{"compound": "PbSnBi2", "space_group": "Fm-3m", "method": "MACE-MPA-0 (machine-learned potential)", "lowest zone-centre optic mode frequency (negative when imaginary) [cm^-1]": 50.43}